Simulation summary

Q: What does r2SCAN+rVV10 give for Sc2CCl2 (#166)?
A: The total magnetic moment per atom is 0.00 μ_B/atom.

Q: What does r2SCAN+rVV10 give for CaZr3Se6Cl2 (#166)?
A: The total magnetic moment per atom is 0.00 μ_B/atom.

Task: estimate the r2SCAN+rVV10 result for Zn2ICl (#156).
Answer: total magnetic moment per atom 0.00 μ_B/atom

Task: estimate the r2SCAN result for K2BeSnTe4 (#121).
Answer: total magnetic moment per atom 0.00 μ_B/atom